{"compound": "tetragonal Mg2HfPb", "space_group": "P4/mmm", "method": "HSEsol", "calculated band-gap energy [eV]": 0.0}
{"compound": "rhombohedral YAuSTe", "space_group": "R-3m", "method": "rev-vdW-DF2", "calculated band-gap energy [eV]": 0.0}
{"compound": "triclinic ordered SiS1.5Se0.5", "space_group": "P1", "system": "atomic ordering with Cm symmetry", "method": "RS-DDH", "calculated band-gap energy [eV]": 4.4}
{"compound": "tetragonal V2Sn", "space_group": "I4/mmm", "system": "(001) in-plane biaxial strain of +3%", "method": "mBEEF", "calculated band-gap energy [eV]": 0.0}
{"compound": "triclinic C16H22Br6F2Sb2Sn", "space_group": "P-1", "method": "HSE06+D3(BJ)", "calculated band-gap energy [eV]": 3.0}
{"compound": "tetragonal Ru4Ni5", "space_group": "I4/mmm", "system": "in the Fe4Ni5 lattice", "method": "GGA-PBEsol", "calculated band-gap energy [eV]": 0.0}
{"compound": "orthorhombic ordered Cs3OCl0.5Br0.5", "space_group": "Cmmm", "system": "in the Rb6O2ClBr lattice", "method": "WC", "calculated band-gap energy [eV]": 1.0}
{"compound": "orthorhombic Ta2Co3NiSi4", "space_group": "C222", "system": "in the Hf2Co3NiSi4 lattice", "method": "MS1", "calculated band-gap energy [eV]": 0.0}